First-principles data

| crystal | space group | case | theory | remark | smallest-magnitude principal value of the ⁷⁵As hyperfine tensor [MHz] | ⁷⁵As hyperfine principal component A_2 (ordered by magnitude) [MHz] | ⁷⁵As principal hyperfine coupling constant of largest magnitude [MHz] |
|---|---|---|---|---|---|---|---|
| zinc-blende GaAs | F-43m | Ga on As's site next to Si on As's site, charge +1, spin 1, about Cs symmetry, nucleus: As with 4 Ga at 2.42 to 2.47 Å, 4.03 Å from the atom with the most spin, mean of 2 alike | hybrid DFT (HSE06) | the ground state is unsure; the isotropic part lacks core polarization; in a test radical the isotropic part was over 25% off the all-electron value | -2.59 | -4.11 | 30.0 |